First-principles data

a-InGaZnO4 (cooling rate 3 K/ps), 13 non-hydroxyl O atoms (those within 4 Å of the defect) at interstitial H (charge -1; as a hydroxyl; nearest metals Ga at 2.3 Å, Zn at 2.5 Å, Zn at 2.6 Å, In at 3.0 Å and Zn at 3.1 Å) | r2SCAN (remark: not checked against measurements; a learned potential made the glass; it may ionize in a larger cell; metals trap two of the electrons, and in HSE06 such forms are almost never as stable as charge +1; without the cell's charged background, about 0.2 eV higher per unit of positive charge) | average initial-state O 1s core-level binding energy shift relative to the same atoms in the defect-free structure: -0.02 eV